{"compound": "α-cristobalite SiO2(101) with a single-silanol density of 4.9 nm⁻²", "system": "band of the Si-O stretch of OH bonded to Si (mixed with the motion of the slab's own bonds; the lower in wavenumber of 2 such; one mode per cell) at the reacting site after the step O-H* + SiPh(OMe)3 → O-SiPh(OMe)2* + MeOH, 1.6 nm² surface cell", "method": "r²SCAN+rVV10", "remark": "the product may have lower forms", "average length of the stretching bonds [Å]": 1.617, "bond-parallel Cartesian force constant k∥ between the two bonded atoms [eV/Å²]": 27.8, "share of the assigned vibration in the band [%]": 71}